Calculated properties

crystal  symmetry  system  theory  remark  result
AsGaO2S  P4mm, tetragonal  -  PBEsol  -  V/N 14.1 A^3/atom
MoPdS4  P2_1/c, monoclinic  -  r²SCAN  -  N(E) within ~0.4 eV of E_F 0.548 states/eV per atom; arithmetic mean of the Voigt and Reuss shear moduli 61.77 GPa; Young's modulus (Voigt–Reuss–Hill average) 158.0 GPa; ν_H 0.279; longitudinal wave speed c_L in a polycrystal 6.073 km s⁻¹; polycrystalline transverse sound velocity 3.362 km s⁻¹
SbNO2F6  Cmmm  at 2 GPa  r2SCAN+D3(BJ)  doubtful: two programs disagree under rev-vdW-DF2  V/N 12.0 A^3/atom
B4InMn2W  Pmmm, orthorhombic  -  PET-OMat-S (machine-learned potential)  without LO-TO splitting  maximum zone-center phonon frequency (no LO-TO splitting) 854 cm^-1